Calculated properties

A15 Nb<sub>3</sub>Si in Pm-3n (under 2 GPa) was studied in PW91, where its N(E) within ~0.2 eV of E<sub>F</sub> equals 1.321 states/eV per atom.
Within AM05, tetragonal CuGe<sub>2</sub> in I4/mmm is found to have a N(E) within ~0.2 eV of E<sub>F</sub> of 0.403 states/eV per atom and an average Fermi velocity of 9.626 10⁵ m/s.